{"formula": "CaBeO2", "sg": "I-42d", "xc": "r2SCANh", "formation energy per atom [eV per atom]": -2.92}